[PBE+D3(BJ)] WVS4 [#187]: density of states within about 0.4 eV of the Fermi energy = 0.296 states/eV per atom, spin polarization P close to the Fermi level = -19.17 %, largest local magnetic moment (spin contribution) = 0.605 μB
[GLLB-SC] Mo4S3Se5 [Pm]: hole effective mass (harmonic mean over directions) = 1.030 m_0
[optB88-vdW] CoSb2Te4 [#166]: magnetic moment per atom = 0.10 μB per atom
[PBE0@PBE] KCl, (110) thin film, thickness ≈ 11 Å, Ag substituted for the outermost K: calculated smallest direct gap = 4.551 eV
[PBEsol] ordered Sn0.5Si0.5O2 [#31], (100)-oriented surface, 5.9 Å thick film: ionization potential = 7.54 eV
[PBE] α-Hf, (10-10)-oriented surface, 16.6 Å thick film: mean nearest-neighbor separation = 3.104 Å, film thickness measured between the outermost atomic centers = 14.56 Å, smallest interatomic separation = 3.083 Å
[AM05] ordered Sr0.5Ca0.5 [#123]: atomic volume = 47.5 A^3/atom
[LDA] Sn3SiGe4 [P-43m], Al substituting for Sn, 1 in 12: ΔE_sub = 0.00 eV
[r2SCAN+D3(BJ)] InGaSe2 [Pm]: hole effective mass (harmonic mean over directions) = 0.222 m_0
[PBE] HgS [P63mc], (10-10) surface, 3.7 Å film: mean nearest-neighbor separation = 2.492 Å, film thickness measured between the outermost atomic centers = 2.287 Å, smallest interatomic separation = 2.490 Å
[MS2] CaF2-type NiSi2: density of states within about 0.4 eV of the Fermi energy = 0.285 states/eV per atom
[PBE] ordered W0.5Mo0.5O3 [#31], atomically thin sheet, 2-layer-thick film: calculated energy gap = 1.03 eV